Calculated properties

Within PBEsol, RuCuAl2 (Cmmm, orthorhombic) is found to have a Debye temperature (elastic) of 503.6 K.
MgTe (R3m) was studied in PET-OMAD-S (machine-learned potential), where its Debye temperature (elastic) equals 175.9 K.
Ga2Al5As2Sb5 (R3m, rhombohedral) was studied in PBEsol, where its Debye temperature (elastic) equals 292.8 K.
NaTlS (P3m1) was studied in PBEsol+D3(BJ), where its Debye temperature (elastic) equals 158.4 K.
Within PBEsol, TaAuPtPd (I-4m2) is found to have a Debye temperature (elastic) of 283.3 K.
ordered Mg0.2Hg0.4Zn0.4Se (I-4m2, tetragonal) was studied in PBEsol, where its Debye temperature (elastic) equals 195.8 K.
Within PBEsol, CsGaPH (P3m1, trigonal) is found to have a Debye temperature (elastic) of 281.1 K.
NaLiPd3O4 (Imm2, orthorhombic) was studied in MACE-MPA-0 (machine-learned potential), where its Debye temperature (elastic) equals 333.5 K.
Within PBEsol, ordered Hf0.25Ti0.75S2 (R-3m, rhombohedral) is found to have a Debye temperature (elastic) of 343.3 K.
Within PBEsol, SrAuZnGa (R3m, rhombohedral) is found to have a Debye temperature (elastic) of 205.0 K.
ordered LaGa0.5Al0.5 (R3m, rhombohedral) was studied in r²SCAN+D3(BJ), where its Debye temperature (elastic) equals 185.8 K.
Within PBEsol, AlB2P2As (Imm2) is found to have a Debye temperature (elastic) of 641.4 K.
Y2CuPd (Fm-3m, cubic) was studied in PBEsol, where its Debye temperature (elastic) equals 269.0 K.
Within PBEsol, Hf2MoIn (P4/mmm) is found to have a Debye temperature (elastic) of 273.7 K.
AcLaTl2Se4 (P2/m, monoclinic) was studied in PBEsol, where its Debye temperature (elastic) equals 175.1 K.
Sr3Sc2O5Te (P4/mmm, tetragonal) was studied in PBEsol, where its Debye temperature (elastic) equals 397.9 K.
HfZrPdZn (P4mm) was studied in PBEsol, where its Debye temperature (elastic) equals 239.1 K.
Within PBEsol, MnRhPtZn (F-43m, cubic) is found to have a Debye temperature (elastic) of 358.2 K.
CsCuSe (Cmcm, orthorhombic) was studied in PBE0+SOC, where its Debye temperature (elastic) equals 120.8 K.
ordered In0.5Al0.5N (Pmm2, orthorhombic) was studied in PET-OMAD-S (machine-learned potential), where its Debye temperature (elastic) equals 513.5 K.
ScGaCu2O4 (P-3m1, trigonal) (superlattice with a 1 + 1 repeat) was studied in PET-MAD-S 1.6 (machine-learned potential), where its Debye temperature (elastic) equals 474.1 K.
LiAlSe2 (P-3m1, trigonal) was studied in PBEsol, where its Debye temperature (elastic) equals 349.6 K.
Within PBEsol, TiY3N4 (Pm, monoclinic) is found to have a Debye temperature (elastic) of 411.6 K.
Within HSE03, AgSn2Te3 (Immm, orthorhombic) is found to have a Debye temperature (elastic) of 178.2 K.